compound	case	functional	Al–O distance to the leaving group [Å]
the intermediate in the aqueous cleavage of the Al-O bond of Al(OH)2(H2O)-OAl(OH)2(H2O) (a cluster model of Al2O3) by H3PO4	3 further explicit waters, etchant at 1 mol/L, a path on which the metal first binds the new group; at this point: with the bond whole and a new group other than water on the metal	B3LYP-D4/C-PCM	1.905